Simulation summary

1. a-In-Ga-O (cation ratio In:Ga = 1:5), Ga atom (neighbours O at 1.81, 1.88 and 1.93 Å; nearest metal Ga at 2.79 Å; 1.62 Å from the defect) with the most spin in its sphere at an O vacancy with one H 3.0 Å away (charge 0; as H on metal; the missing O was bonded to 3 Ga; the metals nearest to the vacant site are Ga at 1.6 Å, Ga at 1.8 Å, Ga at 2.2 Å, Ga at 3.5 Å and Ga at 3.5 Å): HSE06 on r2SCAN geometries (remark: a learned potential made the glass; this form is never the stable one in HSE06) atomic s spin population ρ_s in the PAW sphere 0.108 electrons, p-projected spin density integrated over the atomic PAW sphere 0.108 electrons, spin-up minus spin-down d occupation in the atom's PAW sphere 0.014 electrons
2. amorphous In-Zn oxide (In:Zn = 2:1), H atom (neighbours In at 1.82 Å (which has 4 O), In at 2.01 Å (5 O); nearest O at 2.74 and 2.82 Å) at an O vacancy holding one H (charge 0; as H on metal; the missing O was bonded to 3 In; nearest metals In at 2.1 Å, In at 2.2 Å, In at 2.8 Å, In at 2.9 Å and In at 3.5 Å): HSE06 on r2SCAN geometries (remark: a learned potential made the glass; the structure isn't a minimum in HSE06; this form is never the stable one in HSE06) atomic s spin population ρ_s in the PAW sphere 0.007 electrons
3. amorphous mixed oxide of indium, gallium and zinc in the atomic proportions 2:3:1, O atom (neighbours Ga at 1.89 Å (which has 5 O), Zn at 1.99 Å (5 O), In at 2.07 Å (3 O); 2.92 Å from the defect) at an O vacancy holding one H (charge 0; as H on metal; the missing O was bonded to 1 In and 2 Ga; nearest metals Ga at 1.8 Å, Ga at 2.0 Å, In at 2.5 Å, In at 2.6 Å and Ga at 3.5 Å): DFT (r2SCAN) (remark: a learned potential made the glass; it may ionize in a larger cell; this form is never the stable one in HSE06) atomic s spin population ρ_s in the PAW sphere 0.007 electrons, p-projected spin density integrated over the atomic PAW sphere 0.031 electrons
4. a-Ga-Zn-O (cation ratio Ga:Zn = 1:5), O atom (neighbours Ga at 1.81 Å (which has 4 O), Zn at 1.93 Å (3 O), Zn at 1.96 Å (4 O); 2.93 Å from the defect) at an O vacancy (charge +1; the missing O was bonded to 1 Ga and 3 Zn; nearest metals Ga at 1.7 Å, Zn at 2.0 Å, Zn at 2.6 Å, Zn at 2.8 Å and Ga at 3.2 Å): HSE06 on r2SCAN geometries (remark: a learned potential made the glass; this form is never the stable one in HSE06) atomic s spin population ρ_s in the PAW sphere 0.003 electrons, p-projected spin density integrated over the atomic PAW sphere 0.037 electrons